Computed values

DD-PBE0 on HSE06 geometries gives a complex of a chlorine dopant on a carbon site and a vanadium dopant on a silicon site in 4H-SiC (P6_3mc, #186) (4H polytype, charge -1, spin 3/2, on the hexagonal site of C and the hexagonal site of Si, about Cs symmetry, nucleus: V with 3 C at 1.99 to 2.00 Å and 1 Cl at 2.34 Å, part of the defect and with the most spin) (remark: not checked against measurements) a quadrupole coupling eQVzz/h of ⁵¹V of 0.80 MHz.